Calculated properties

At the DFT (r2SCAN) level, an O atom (bonded to 2 Ga and 1 Zn; 2.83 Å from the defect) at an O vacancy holding two H (charge +2; as one H on metal and a hydroxyl; the missing O was bonded to 1 In, 1 Ga and 1 Zn; nearest metals Ga at 1.8 Å, In at 2.4 Å, Zn at 2.5 Å, Zn at 3.0 Å and Ga at 3.6 Å) in InGaZnO₄ (amorphous) (remark: such values missed their lab check; a learned potential made the glass) shows a quadrupole coupling C_Q of ¹⁷O of 4.81 MHz and a field-gradient asymmetry η of 0.57.

At the harmonic transition-state theory on RPBE//rev-vdW-DF2 level, the reaction MoCpCl* → Mo(Cp)* + Cl* on Mo(110) shows a log10 of the forward rate constant in s⁻¹ (200 °C) of 8.5, a log10 of the forward rate constant in s⁻¹ (300 °C) of 9.3, a log10 of the forward rate constant in s⁻¹ (400 °C) of 9.9 and a log10 of the backward rate constant in s⁻¹ (300 °C, per site at unit coverages) of 10.6.

According to rev-vdW-DF2, the reaction CH3CHCHC* → CH2CHCHC* + H* on Rh(211) (remark: not checked against measurements) has a reaction energy (each species adsorbed separately) of -0.40 eV.

At the PBE0-D3(BJ) level, gaseous GaF2(OH) shows a shortest Ga-F distance (centre to ligand) of 1.720 Å, a longest Ga-F distance (centre to ligand) of 1.730 Å, a Ga-O distance (centre to ligand) of 1.748 Å, an intrinsic atomic orbital charge on the central Ga of 1.50 e and a Bader charge on the central Ga of 2.01 e.

At the DFT-PBEsol level, the open step along [11-2] on the (111) surface of CoSi2 (fluorite structure, unreconstructed, terrace ending in a whole Si-Co-Si layer, one layer high, from the vicinal (375) surface with terraces 9.4 Å wide, second lowest-energy edge termination in PBEsol at midway chemical potentials, whose least coordinated atom is Si with 5 neighbours, stoichiometric, mean over the Si atoms with 7 neighbours within 2.76 Å) shows an outward displacement from the bulk site (normal to the vicinal surface) of -0.03 Å and a mean change in its bond lengths from the bulk of -1.0 %.

According to CCSD(T)//ωB97X-D3(BJ), the homogeneous gas-phase protolytic reaction between In(CH₃)₃ and HCOOH producing In(HCOO)(CH₃)₂ and CH₄ (remark: the same calculation in ωB97M-V missed its lab check on activation energies; its basis overbinds saddles with such heavy atoms, so the barrier is probably too low) has an activation enthalpy at 298 K (from separated reactants, singlet path) of -31.6 kJ/mol.

According to LAK on r2SCAN geometries, a Zn atom (bonded to 4 O; 2.56 Å from the defect) at interstitial H (charge +1; as a hydroxyl; nearest metals Zn at 2.6 Å, In at 2.6 Å, In at 2.6 Å, Zn at 3.0 Å and Ga at 3.0 Å) in amorphous In-Ga-Zn oxide (In:Ga:Zn = 2:1:1) (remark: such values missed their lab check; a learned potential made the glass; the sign means little, as η is near 1) has a quadrupole coupling C_Q of ⁶⁷Zn of 30.8 MHz.

At the LAK with a full core hole on r2SCAN geometries level, the mean spectrum of 8 random O atoms in amorphous indium gallium zinc oxide with an atomic ratio of In:Ga:Zn = 5:1:6 (no defects, quench #4, broadening = 1 eV, energy calibrated to expt. ZnO peak) (remark: not checked against measurements; a learned potential made the glass) shows a peak cross-section of the O K-edge absorption (1st of 2 peaks) of 0.85 Mb and a peak cross-section of the O K-edge absorption (2nd of 2 peaks) of 0.86 Mb.

At the r2SCAN+rVV10 on rev-vdW-DF2 geometries level, an ordered monolayer of the amine C6H7N (R-NH2 → RNH2*, R = phenyl) on bare W(110) surface (remark: this kind of calculation missed its lab check) shows a packing density with the lowest energy per molecule (out of 3.54, 4.04 and 4.72) of 4.04 molecules/nm².

At the HSE06-D3(BJ)//r2SCAN+rVV10 level, an inhibitor layer of butanethiol (bound by BuSH + NH2* → C4H9S* + NH3) on amorphous Si3N4 with 4.3 NH2 and 4.3 NH per nm² (1.16 nm² cell) (remark: r2SCAN+rVV10 missed its lab check on layers' densities and losses; one patch of a glass that a learned potential made; the slab has a lower form; this layer may not form) shows a saturation coverage (until sites run out or further molecules gain over 0.5 eV less than the first) of 3.4 molecules per nm².

At the r2SCAN+rVV10 level, antipolar o-ZrO₂ (Pbca) with 6.25% Mn cation substitution compensated by 3.12% vacancies on the O sublattice (fully relaxed, single Zr₃₀Mn₂O₆₂ SQS) shows an effective coordination number of Mn of 5.6, a mean bond length of Mn of 2.178 Å, an effective coordination number of Zr of 6.7, a mean bond length of Zr of 2.142 Å, an effective coordination number of O of 3.4 and a mean bond length of O of 2.142 Å.

At the RPBE-D3//r2SCAN+rVV10 level, BCl₃ on a-SiO₂ with 2.1 OSiMe3 and 2.1 OH per nm² (undissociated, 0.69 molecules/nm²) (remark: not checked against measurements; distant slab atoms move, so it may depend on the cell's size; one small patch, and a learned potential made the glass; the surface is metastable, as it has a lower form; at best metastable, as a reacted form is lower in r2SCAN+rVV10) shows an adsorption energy (negative if bound) of -0.39 eV.

At the hybrid DFT (HSE06) level, Cr substituting for W adjacent to V_S in free-standing monolayer 2H-WS₂ (remark: such sites, shapes and spins missed their lab check) shows a distance from the Cr atom to its nearest neighbour, S (charge +1) of 2.30 Å, a Bader charge of the Cr atom (charge +1) of 1.16 e, a distance from the Cr atom to its nearest neighbour, S (charge 0) of 2.30 Å, a Bader charge of the Cr atom (charge 0) of 1.17 e, a distance from the Cr atom to its nearest neighbour, S (charge -1) of 2.30 Å and a Bader charge of the Cr atom (charge -1) of 1.15 e.

At the scalar-relativistic r2SCAN level, the calcium–tantalum neutral-atom pair in isolation (lowest-lying state found, taken as positive with the positive pole at Ta) shows a dipole moment (0.3 Å apart) of 0.07 D, a dipole moment (0.35 Å apart) of -1.85 D, a dipole moment (0.4 Å apart) of -0.95 D, a dipole moment (0.45 Å apart) of -1.14 D, a dipole moment (0.5 Å apart) of -1.33 D and a dipole moment (0.6 Å apart) of -1.23 D.

At the DFT (r2SCAN) level, CsCl-type LuPd (remark: not checked against measurements) shows a share of the Fermi surface area (open sheets) of 85 % and a share of the Fermi surface area (closed electron pockets) of 15 %.

At the PBEsol + Boltzmann transport with a constant mean free path level, half-Heusler MgAgSb (r2SCAN-optimized geometry) (remark: not checked against measurements; without dispersion, so weakly bound layers or chains may lie too far apart) shows a transverse orbital magnetoresistance Δρ/ρ (averaged over three axes, with field times mean free path at 100 T nm) of 1.9 %, a transverse orbital magnetoresistance Δρ/ρ (averaged over three axes, with field times mean free path at 1000 T nm) of 68 %, a longitudinal orbital magnetoresistance Δρ/ρ (averaged over three axes, with field times mean free path at 100 T nm) of 1.5 % and a longitudinal orbital magnetoresistance Δρ/ρ (averaged over three axes, with field times mean free path at 1000 T nm) of 21 %.

At the a collision-limit estimate on ωB97M-V//PBE0-D3(BJ) level, the gas-phase reaction YCl3(OH2) → YCl3 + H2O (remark: not checked against measurements) shows a log10 of an upper bound on the high-pressure rate constant in s⁻¹ (200 °C) of 3.6, a log10 of an upper bound on the high-pressure rate constant in s⁻¹ (300 °C) of 5.8 and a log10 of an upper bound on the high-pressure rate constant in s⁻¹ (400 °C) of 7.3.

At the DFT (r2SCAN) level, N_O in amorphous In-Ga oxide (In:Ga = 2:1) (original O-site coordination: 1 Ga + 2 In at 1.90, 2.03 and 2.18 Å, respectively) (remark: a learned potential made the glass; not checked against measurements, and a related check on crystals missed; the RPA puts such levels lower in energy; one site in one model) shows a transition level below conduction band (+1/-1) of -0.02 eV.

At the HSE06 on r2SCAN+rVV10 geometries level, an anatase cell of 8 TiO₂ units in which gallium replaces 2 of the titanium atoms and chlorine replaces 2 of the oxygen atoms (lowest-energy config. found, stress σ = 0) (remark: the same calculation in r2SCAN+rVV10 missed its lab check; the anatase cell is probably only metastable; these methods wrongly put other TiO2 phases below rutile) shows an energy relative to the rutile phase of -65.2 meV per formula unit.

At the a collision-limit estimate on r2SCAN-D4//PBE0-D3(BJ) level, the gas-phase reaction NbO(OtBu)3 → NbO(OtBu)2 + OtBu (remark: not checked against measurements) shows a log10 of an upper bound on the high-pressure rate constant in s⁻¹ (200 °C) of -28.7, a log10 of an upper bound on the high-pressure rate constant in s⁻¹ (300 °C) of -20.0 and a log10 of an upper bound on the high-pressure rate constant in s⁻¹ (400 °C) of -13.9.

According to ωB97M-V//PBE0-D3(BJ), the gas-phase reaction SiHF3 → SiF2 + HF (remark: not checked against measurements) has a reaction enthalpy at 298 K of 275.6 kJ/mol.

According to HSE06 + transition-state theory with a kT/h prefactor, a near-interface dangling-bond defect on a Si atom bonded to three C atoms, in SiO₂ on the polar (0001)/(000-1) surfaces of 4H-SiC (0.8 Å into the 4H-SiC from interface 1, the Si face, (0001), of 4H-SiC against SiO2, total charge +1, reaction: Si-H + H in a bond of the channel → bare Si + H2) (remark: one path at one site in one model; the H2 is bound to the site; an end point may not be fully relaxed; this method missed its lab check) has a log10 of the zero-point-corrected forward rate per second (at 125 °C) of 7.7, a log10 of the zero-point-corrected forward rate per second (at 400 °C) of 10.1, a log10 of the zero-point-corrected reverse rate per second (at 125 °C) of 1.7 and a log10 of the zero-point-corrected reverse rate per second (at 400 °C) of 6.5.

According to ωB97M-V/SMD//B3LYP-D4 with no outer waters, the aqueous conversion of [WO(HO2)(O2)2(H2O)]⁻ (distorted pentagonal bipyramidal, singlet, ligand bound by 5 O, protonated at O) to [WO(HO2)(O2)2]⁻ (pentagonal pyramidal, singlet, ligand bound by 5 O, protonated at O) (balanced by liquid water; ligand, in any protonation state: peroxide) (remark: not checked against measurements; a structure keeps a stray imaginary mode) has a standard Gibbs energy change at 25 °C of 0.8 kJ/mol.

At the DFT-PBEsol level, sulfur atom in place of scandium at the Σ5 [001](310) symmetric tilt grain boundary in L12 Al₃Sc (A = 1.06 nm² per solute) (remark: not checked against measurements) shows a Rice-Wang change in the work of separation per solute atom (negative if embrittling) (solute left where the cleavage finds it) of -1.02 eV.